Computed values

AcHO in F-43m, #216 | MACE-MPA-0 (machine-learned potential) | volume per atom: 17.2 Å3/atom